DFT results

- amorphous SiO2 with 4.1 OH per nm², reaction O-H* + WF6 → O-WF5* + HF (first ligand exchange), 1.45 nm² cell: r²SCAN+rVV10 (remark: one patch of a glass that a learned potential made) pre-reaction HOMO level of the slab relative to E_vac -8.14 eV, lowest unoccupied eigenvalue of the slab prior to the step (E_vac = 0) -1.94 eV, ε_HOMO of the product slab relative to the vacuum level after removal of any volatile product -8.42 eV, lowest unoccupied energy level of the product slab with respect to vacuum, without any gaseous by-product -5.43 eV
- Si(111), with one H on each top Si atom, after replacing 7.8 H per nm² by Br, 1.15 nm² cell: r²SCAN+rVV10 (remark: this method missed its lab check on level shifts) valence band edge of the slab, referenced to the vacuum level -5.58 eV, conduction band minimum of the slab relative to vacuum -4.42 eV
- fluorinated monoclinic ZrO2(-111), with 18.0 F per nm², etch step *ZrF5 + HF(g) → *ZrF5-F + H (on 1 O) (HF splitting its H-F bond), 1.33 nm² supercell: r²SCAN+rVV10 (remark: the surface is metastable, as it has a lower form) E_HOMO (slab, before reaction, vs. vacuum) -9.63 eV, vacuum-referenced lowest unoccupied eigenvalue of the slab prior to the step -4.92 eV, dipole change Δμ per cell along the outward surface normal (TS minus starting surface) -0.15 e Å
- F/NH-terminated β-Si3N4(0001) (6.0 F/nm², 6.0 NH/nm²), etch step (*N)2(*NH)SiF + HF(g) + NH3(g) → (*N)2SiF2···*NH2 + NH3(g) (HF adding across the Si-N back bond (to *NH), with NH3 as the proton's relay), 1.50 nm² supercell: r²SCAN+rVV10 (remark: one edge is a state of the slab's back) E_HOMO (slab, before reaction, vs. vacuum) -6.26 eV, vacuum-referenced lowest unoccupied eigenvalue of the slab prior to the step -1.67 eV, position of the slab's highest occupied electronic level after the step and loss of any gaseous product (vacuum level set to zero) -6.47 eV, vacuum-aligned lowest unoccupied level of the product slab, free of gaseous products -1.86 eV
- amorphous Al2O3 with 7.2 OH/nm², inhibitor layer of isopropanol (bound by iPrOH + OH* → C3H7O* + H2O), inhibitor coverage 0.9 nm⁻² (molecules), 1.11 nm² cell: r²SCAN+rVV10 (remark: one patch of a glass that a learned potential made; the slab has a lower form) energy of the highest occupied electronic state of the slab with respect to the vacuum level -6.60 eV, conduction band minimum of the slab relative to vacuum -1.97 eV